formula, symmetry, system, functional, remark, formation energy from the elements [eV per atom], expt.
Fe2N, P-31m, -, optB88-vdW, doubtful: it includes the strain energy of another functional's geometry, -0.15, Fe2N (phase not stated): formation enthalpy -3.8 kJ/mol (298 K)
trigonal Ba2HfVS6, #164, -, PET-OMat-S (machine-learned potential), -, -1.57, -
monoclinic ZrSnS4, #7, -, r2SCAN meta-GGA, -, -0.99, -
monoclinic Bi3SbSeTe5, #8, -, DFT-LDA, -, -0.20, -
monoclinic SnGeSiO6, #3, -, PW91, doubtful: it includes the strain energy of another functional's geometry, -1.84, -
cubic Li3NbS4, #215, -, DFT (PBE), -, -1.27, -
tetragonal MgCd4O5, #82, -, rSCAN, doubtful: it includes the strain energy of another functional's geometry, -1.52, -
trigonal PtZnSn2, #164, -, DFT (PBE), -, -0.31, -
AgCuIn, R3m, -, DFT (PBE), -, 0.13, -
trigonal GeSi5C6, #156, -, PET-OMat-S (machine-learned potential), -, -0.15, -
monoclinic In2SeS, #8, ordered Cm structure with 50% unlike-atom pairs, PBE+D3(BJ), -, -0.53, -
Cd2Sn2S3Se, Cm, -, DFT (PBEsol), -, -0.48, -
trigonal RuZrTiN3, #156, -, DFT (PBEsol), -, -1.15, -
Sn2SeTe3, Pm, -, PW91, -, -0.18, -
rhombohedral LiInO2, #166, -, TPSS, doubtful: it includes the strain energy of another functional's geometry, -1.68, -
rhombohedral SnGeIn2Te5, #160, -, optB88-vdW, -, -0.24, -